| Formula | Space group | System | Theory | Remark | Result |
|---|---|---|---|---|---|
| (100)-oriented SrMg$_{2}$O$_{3}$ surface | Immm, No. 71 | 10.0-Å-thick slab | PBEsol | - | surface energy 1.4 J/m2 |
| (11$\bar{2}$0)-oriented In$_{2}$Al$_{3}$P$_{3}$Sb$_{2}$ surface | R3m, No. 160 | 6.2-Å-thick slab | r²SCAN | - | surface energy 0.6 J/m2 |
| purple plague (AuAl$_{2}$) | - | (311) facet, 16.3-Å-thick slab | LDA | - | work function 4.8 eV |
| Ni2Cu3Ag3Al2 | Pm | - | MACE-MPA-0 (machine-learned potential) | - | shear modulus (Hill average) 37.72 GPa; Young's modulus (Hill average) 101.2 GPa; highest zone-centre vibration of the computed cell 336.7 cm⁻¹; energy of mixing from NiCu3Al and NiAg3Al in the R3m structure 29.72 meV/atom; Poisson's ratio (Hill average) 0.342; longitudinal speed of sound in a polycrystal 4.435 km/s |
| Ni2SeTe2 | P-1 | (001) surface, 9.9 Å film | r²SCAN | - | density of states within about 0.2 eV of the Fermi level 0.613 states/eV per atom |
| NbSn$_{3}$S$_{8}$ | C2/m, No. 12 | - | rVV10 | - | lowest optical phonon at the zone centre (negative if imaginary) -69.16 cm⁻¹ |
| Cs2SrSn2Se4 | C2/m | neutral Sn-on-Se antisite (7-fold site), 27-atom cell, from the pure elements | r²SCAN | - | defect formation energy 3.6 eV |
| (100)-oriented MgZn$_{2}$Al$_{2}$ surface | I4/mmm, No. 139 | 7.7-Å-thick slab | PBEsol | - | surface energy 1.1 J/m2 |
| Y3AgAl3Ge2 | P-62m | - | PET-OMat-S (machine-learned potential) | - | elastic constant C44 62.50 GPa; Poisson's ratio (Hill average) 0.277; longitudinal speed of sound in a polycrystal 4.986 km/s; transverse speed of sound in a polycrystal 2.768 km/s; elastic Debye temperature 335.1 K |
| YAu$_{3}$ | Pmmn, No. 59 | - | HISS | - | density of states within about 0.4 eV of the Fermi level 0.289 states/eV per atom |
| Cu$_{7}$Ge | Fm$\bar{3}$m, No. 225 | Sb dopant on a Ge site (Sb$_\text{Ge}$), on 1 of 4 sublattice sites | HSE06 | doubtful: it includes the strain energy of another functional's geometry | substitution energy 0.2 eV |
| LaSc$_{2}$AlO$_{6}$ | R3, No. 146 | - | r2SCAN0 | - | theoretical band gap 7.4 eV |
| VRu4Si3 | P4/mmm | neutral Si vacancy (site 1 of 3), 32-atom cell, from the pure elements | PET-OMat-S (machine-learned potential) | - | defect formation energy 0.4 eV |
| zinc-blende aluminium phosphide | F$\bar{4}$3m, No. 216 | - | PBEsol+D3(BJ) | - | volume 20 Å³/atom |
| NiPdZn$_{10}$ | Imm2, No. 44 | - | HSE06 | - | volume 14 Å³/atom |
| YGaGe | P3m1, No. 156 | neutral Ga antisite on the Ge site (Ga$_\text{Ge}$), 24-atom cell, μ$_{i}$ = μ$_{i}$(pure element) | PBEsol | - | defect formation energy -0.1 eV |